DFT results

At the r2SCAN level, a Ga atom (bonded to 4 O at 1.84 to 1.90 Å) in amorphous gallium zinc oxide with an atomic Ga:Zn ratio of 2:1 (melt-quench model no. 8, without defects) (remark: such values missed their lab check; a learned potential made the glass) shows a ⁷¹Ga C_Q of 19.4 MHz and an asymmetry parameter of the nuclear quadrupole interaction of 0.25.
At the HSE06 on r2SCAN geometries level, a Ga atom (bonded to 4 O at 1.83 to 1.91 Å) (the higher in coupling of 2 such) in amorphous indium gallium oxide with an atomic In:Ga ratio of 1:2 (melt-quench model no. 3, without defects) (remark: such values missed their lab check; a learned potential made the glass) shows a ⁷¹Ga C_Q of 25.6 MHz.
At the LAK on r2SCAN geometries level, a Ga atom (bonded to 4 O; 2.54 Å from the defect) at an O vacancy holding one H (charge -1; as H on metal; the missing O was bonded to 1 In and 2 Ga; nearest metals Ga at 1.4 Å, Ga at 1.6 Å, In at 2.4 Å, Ga at 2.8 Å and Ga at 3.4 Å) in amorphous indium gallium oxide with an atomic In:Ga ratio of 1:5 (remark: such values missed their lab check; a learned potential made the glass; metals trap two of the electrons, and in HSE06 such forms are almost never as stable as charge +1) shows a ⁷¹Ga C_Q of 21.9 MHz.
At the HSE06 on r2SCAN geometries level, a Ga atom (bonded to 4 O; 3.37 Å from the defect) at interstitial H (charge -1; as H on metal; nearest metals In at 1.9 Å, In at 1.9 Å, Zn at 2.3 Å, In at 2.7 Å and Ga at 3.3 Å) in amorphous In-Ga-Zn-O (In:Ga:Zn = 3:2:1) (remark: such values missed their lab check; a learned potential made the glass; usually not the lowest form at this charge) shows a ⁷¹Ga C_Q of 20.5 MHz.
At the HSE06 on r2SCAN geometries level, a Ga atom (bonded to 4 O; 4.00 Å from the defect) at an O vacancy (charge 0; the missing O was bonded to 3 Ga; nearest metals Ga at 1.5 Å, Ga at 1.6 Å, Ga at 2.1 Å, Ga at 3.2 Å and Ga at 3.4 Å) in amorphous Ga2O3 (remark: such values missed their lab check; a learned potential made the glass) shows a ⁷¹Ga C_Q of -19.4 MHz.
According to LAK on r2SCAN geometries, a Ga atom (with a share of the trapped electrons; neighbours O at 1.85, 1.91 and 1.97 Å; nearest metal Ga at 2.40 Å; 1.56 Å from the defect) at an O vacancy with one H 2.2 Å away (charge -1; as H on metal; the missing O was bonded to 2 Ga and 1 Zn; the metals nearest to the vacant site are Ga at 1.4 Å, Ga at 1.6 Å, Zn at 2.4 Å, Ga at 2.7 Å and Zn at 3.1 Å) in amorphous gallium zinc oxide with an atomic Ga:Zn ratio of 5:1 (remark: such values missed their lab check; a learned potential made the glass; metals trap two of the electrons) has a ⁷¹Ga C_Q of -27.8 MHz and an asymmetry parameter of the nuclear quadrupole interaction of 0.42.
At the LAK on r2SCAN geometries level, a Ga atom (neighbours O at 1.82, 1.86, 1.87 and 1.91 Å; nearest metal In at 3.16 Å; 2.28 Å from the defect) at an O vacancy (charge +2; the missing O was bonded to 2 Ga and 1 Zn; nearest metals Zn at 2.0 Å, Ga at 2.3 Å, Ga at 2.6 Å, In at 3.0 Å and Ga at 3.7 Å) in amorphous In-Ga-Zn-O (In:Ga:Zn = 1:4:1) (remark: such values missed their lab check; a learned potential made the glass; includes a lasting rearrangement of the glass) shows a ⁷¹Ga C_Q of 11.0 MHz and an asymmetry parameter of the nuclear quadrupole interaction of 0.27.
According to LAK on r2SCAN geometries, a Ga atom (neighbours O at 1.88, 1.90 and 1.90 Å; H at 1.53 Å; nearest metal Ga at 3.06 Å; 1.53 Å from the defect) at interstitial H (charge -1; as H on metal; nearest metals Ga at 1.5 Å, Ga at 2.4 Å, Ga at 2.8 Å, Ga at 3.1 Å and Ga at 3.3 Å) in amorphous In-Ga-Zn-O (In:Ga:Zn = 2:3:1) (remark: such values missed their lab check; a learned potential made the glass; usually not the lowest form at this charge; includes a lasting rearrangement of the glass) has a ⁷¹Ga C_Q of -35.5 MHz and an asymmetry parameter of the nuclear quadrupole interaction of 0.43.